{"compound": "GeAsS", "space_group": "Pnna, #52", "method": "r2SCAN+rVV10", "calculated band gap Eg [eV]": 2.10}
{"compound": "KZnBe3F9", "space_group": "P-6c2, #188", "method": "r2SCAN", "calculated band gap Eg [eV]": 7.02}
{"compound": "Mg6GeO8", "space_group": "Fm-3m, #225", "method": "r2SCAN", "calculated band gap Eg [eV]": 5.15}
{"compound": "Ba2SiO4", "space_group": "Pnma", "method": "r2SCAN", "calculated band gap Eg [eV]": 3.53}
{"compound": "CuIn2AsTe2", "space_group": "I-4m2", "method": "r2SCAN+rVV10", "calculated band gap Eg [eV]": 0.13}
{"compound": "KNaO", "space_group": "P4/nmm", "method": "r2SCAN", "calculated band gap Eg [eV]": 3.03}
{"compound": "barium thiocyanate", "space_group": "C2/c, #15", "method": "r2SCAN", "calculated band gap Eg [eV]": 4.36}
{"compound": "Y2Zr8O19", "space_group": "P-4m2, #115", "method": "r2SCAN", "calculated band gap Eg [eV]": 2.71, "lab value": "Zr0.8Y0.2O1.9 (alloy, Fm-3m): optical gap 6.0 eV (direct allowed transition fit; aerosol-assisted CVD film, Tauc plot)"}